[LDA] tetragonal Tl2CdGeS4 (I-42m, tetragonal), (100) slab, 3.8 Å film (remark: doubtful: it includes the strain energy of another functional's geometry): specific surface energy = 0.37 J m⁻²
[r2SCAN+SOC] tetragonal SrCd2Ge2 (I4/mmm, tetragonal), (100) slab, 8.9 Å film: specific surface energy = 0.73 J m⁻²
[r2SCAN] WAlO4 (Cmmm), (100) surface, 6.3 Å film: specific surface energy = 1.95 J m⁻²
[r2SCAN+SOC] Ag6InAl (R-3), (11-20) surface, 7.6 Å film: specific surface energy = 0.88 J m⁻²
[r2SCAN] hexagonal IrAl2 (P-62m, hexagonal), (10-10) slab, 18.4 Å film: specific surface energy = 2.00 J m⁻²
[rev-vdW-DF2] Ti5Ru4Pd (P4/mmm), (101) surface, 9.0 Å film (remark: doubtful: it includes the strain energy of another functional's geometry): specific surface energy = 2.83 J m⁻²
[r2SCAN+SOC] rhombohedral FeNi6 (R-3, rhombohedral), (10-11) slab, 4.1 Å film: specific surface energy = 2.55 J m⁻²
[HSE06] Sc3PdNi2 (P4/mmm), (110) surface, 8.9 Å film (remark: doubtful: it includes the strain energy of another functional's geometry): specific surface energy = 1.28 J m⁻²
[PBEsol] tetragonal Ag8Sn (I4/mmm, tetragonal), (001) slab, 8.1 Å film: specific surface energy = 1.02 J m⁻²
[HSE12s] tetragonal Ti2Ru3Ga (P4/mmm, tetragonal), (110) slab, 8.6 Å film (remark: doubtful: it includes the strain energy of another functional's geometry): specific surface energy = 2.77 J m⁻²
[HSE06] trigonal Fe2Co3Ge (P-3m1, trigonal), (10-10) slab, 3.4 Å film (remark: doubtful: it includes the strain energy of another functional's geometry): specific surface energy = 2.60 J m⁻²
[HISS+SOC] orthorhombic CsRb4I5 (Immm, orthorhombic), (100) slab, 7.8 Å film (remark: doubtful: it includes the strain energy of another functional's geometry): specific surface energy = 0.17 J m⁻²
[PBEsol] trigonal NaCuBrI (P3m1, trigonal), (11-20) slab, 8.7 Å film: specific surface energy = 0.12 J m⁻²
[BEEF-vdW] orthorhombic Pt5NiGeSi2 (Amm2, orthorhombic), (010) slab, 17.3 Å film (remark: doubtful: it includes the strain energy of another functional's geometry): specific surface energy = 1.45 J m⁻²
[HSE06] tetragonal TaNb5W2 (I4/mmm, tetragonal), (100) slab, 9.1 Å film (remark: doubtful: it includes the strain energy of another functional's geometry): specific surface energy = 2.58 J m⁻²
[EAM (force field)] rhombohedral W3Mo3Al2 (R32, rhombohedral), (10-10) slab, 8.1 Å film: specific surface energy = 1.88 J m⁻²
[HSE06] rhombohedral Y2BiTe (R-3m, rhombohedral), (11-20) slab, 8.7 Å film (remark: doubtful: it includes the strain energy of another functional's geometry): specific surface energy = 0.85 J m⁻²
[vdW-DF-cx] RuIr4Co3 (P4/mmm), (110) surface, 5.6 Å film (remark: doubtful: it includes the strain energy of another functional's geometry): specific surface energy = 3.78 J m⁻²
[HSE06] tetragonal TiNi4Al5 (P4/mmm, tetragonal), (101) slab, 11.2 Å film (remark: doubtful: it includes the strain energy of another functional's geometry): specific surface energy = 2.35 J m⁻²
[r2SCAN+SOC] hexagonal SrPtIn (P-62m, hexagonal), (10-10) slab, 6.6 Å film (remark: doubtful: it includes the strain energy of another functional's geometry): specific surface energy = 0.82 J m⁻²
[HSE06] Ti4GaC2Se (P-6m2), (11-20) surface, 4.7 Å film (remark: doubtful: it includes the strain energy of another functional's geometry): specific surface energy = 2.26 J m⁻²
[HSE06] tetragonal Mg4NiCu (P4/mcc, tetragonal), (101) slab, 6.0 Å film (remark: doubtful: it includes the strain energy of another functional's geometry): specific surface energy = 1.03 J m⁻²
[HSE06] tetragonal Ti5MnRh4 (P4/mmm, tetragonal), (110) slab, 8.4 Å film (remark: doubtful: it includes the strain energy of another functional's geometry): specific surface energy = 2.28 J m⁻²
[HSE06] layered perovskite distrontium ruthenate, (001) slab, 19.0 Å film (remark: doubtful: it includes the strain energy of another functional's geometry): specific surface energy = 0.74 J m⁻²
[PET-OMAD-S (machine-learned potential)] tetragonal Ti2TaBi (P4/mmm, tetragonal), (110) slab, 12.3 Å film: specific surface energy = 1.29 J m⁻²
[LDA] ZnInPS (R3m), (11-20) surface, 12.0 Å film (remark: doubtful: it includes the strain energy of another functional's geometry): specific surface energy = 0.61 J m⁻²
[HSE06] monoclinic MgSe2 (C2/m, monoclinic), (100) slab, 9.2 Å film (remark: doubtful: it includes the strain energy of another functional's geometry): specific surface energy = 0.28 J m⁻²
[r2SCAN] tetragonal LaIr4B4 (P42/n, tetragonal), (001) slab, 4.0 Å film: specific surface energy = 2.01 J m⁻²
[WC] orthorhombic Al2GeO5 (Cmcm, orthorhombic), (001) slab, 14.2 Å film (remark: doubtful: it includes the strain energy of another functional's geometry): specific surface energy = 1.77 J m⁻²
[r2SCAN+D3(BJ)-ATM] KLiS (P63/mmc), (11-20) surface, 10.4 Å film: specific surface energy = 0.65 J m⁻²
[rMS-RPBEl] trigonal Hf2CN4 (P-3m1, trigonal), (10-11) slab, 5.7 Å film (remark: doubtful: it includes the strain energy of another functional's geometry): specific surface energy = 0.70 J m⁻²
[LDA] RhZn2Al6 (P-62m), (10-10) surface, 18.4 Å film (remark: doubtful: it includes the strain energy of another functional's geometry): specific surface energy = 1.25 J m⁻²